First-principles data

* Mn₂Fe₃ (space group Fmmm), uniaxial strain ∥ [010]: +2.4%: PBEsol a-axis lattice constant 2.730 Å, b lattice parameter 4.014 Å, c 19.80 Å, crystallographic density D_x 8.495 g/cm3, average nearest-neighbour interatomic distance 2.392 Å, distance from manganese to the closest atom in its first coordination shell 2.354 Å
* Pb₉TiO₁₁ (space group P4), under biaxial strain of -2.25% in the (001) plane, other dimensions fixed: PBE+D3(BJ) electron effective mass 0.47 mₑ
* Ge3Si3N8 (space group R-3m), +1.5% biaxial strain in the (0001) plane: SevenNet-0 (machine-learned potential) volume per atom 9.6 Å³/atom
* Co₂NiCu₂ (space group Imm2), -0.5% equibiaxial strain in (010): EAM (force field) volume per atom 11.3 Å³/atom
* AuCu₃O₂ (space group R-3m): SevenNet-l3i5 (machine-learned potential) C44 4.80 GPa, Voigt-Reuss-Hill Poisson ratio ν_VRH 0.482, longitudinal sound speed in the polycrystalline material 3.172 km/s, polycrystalline shear wave velocity 0.585 km/s, Debye temperature from elastic constants 82.70 K
* Pb₃Hg₃Se₂Te₄ (space group P3m1): PBE+D3(BJ) (remark: doubtful: it includes the strain energy of another functional's geometry) formation energy from the elements -0.13 eV atom⁻¹
* Cd2SbCl (space group R-3m): AM05 density of states within about 0.2 eV of the Fermi energy 0.263 states/eV per atom, ⟨v_F⟩ 7.062 10⁵ m/s
* PbAl₂TiO₆ (space group R32): TPSS electron effective mass 1.78 mₑ